Simulation summary

DFT (PBEsol) gives Ca$_4$H$_3$F$_5$ (space group P$\bar{4}$3m) an orientationally averaged effective hole mass (harmonic average) of 2.144 m₀, a G$_H$ of 38.99 GPa, a VRH Young's modulus of 98.75 GPa, a highest Γ-point phonon frequency of the simulation cell of 965.9 1/cm, an energy of mixing ΔE$_{mix}$ (reference states: CaF$_2$ and CaH$_2$, both in space group Fm$\bar{3}$m) of 6.099 meV/atom and a Voigt-Reuss-Hill Poisson ratio ν$_{VRH}$ of 0.266. vdW-DF2 predicts that Sc2RuAgC (space group P4/mmm) has a N(E) within ~0.2 eV of E$_F$ of 0.603 states/eV per atom, a G$_H$ of 54.68 GPa, a VRH Young's modulus of 141.4 GPa, a c$_{11}$ of 196.8 GPa, a c$_{12}$ of 35.64 GPa and a c$_{13}$ of 65.42 GPa.